Computed values

Compound; Symmetry; Method; Plasma energy of the free electrons [eV]
NaBr2; I4/mmm, No. 139; r²SCAN+rVV10, from the optical spectrum; 4.68
Pd2LiSi; Fm-3m, No. 225; r²SCAN, from the optical spectrum; 7.72
PtMg8Sr; P4/m, No. 83; r²SCAN, from the optical spectrum; 5.02
YGaO; P4/nmm; r²SCAN+rVV10, from the optical spectrum; 6.61
PbPo6Te2; R-3, No. 148; r²SCAN, from the optical spectrum; 6.74
TiRhGa; F-43m; r²SCAN, from the optical spectrum; 3.90
CrThB4; Pbam, No. 55; r²SCAN, from the optical spectrum; 2.41
CaMg2Au; Pnma; r²SCAN, from the optical spectrum; 2.82